formula	system	theory	remark	quadrupole coupling C_Q of ¹⁷O [MHz]	field-gradient asymmetry η
amorphous InGaZnO4	O atom (bonded to 2 In, 1 Ga and 1 Zn; 3.99 Å from the defect) at an O vacancy holding one H (charge +1; as H on metal; the missing O was bonded to 2 Ga and 1 Zn; nearest metals Zn at 2.2 Å, Ga at 2.2 Å, Ga at 2.4 Å, Zn at 2.8 Å and Ga at 3.2 Å)	r2SCAN meta-GGA	such values missed their lab check; a learned potential made the glass	2.50	0.67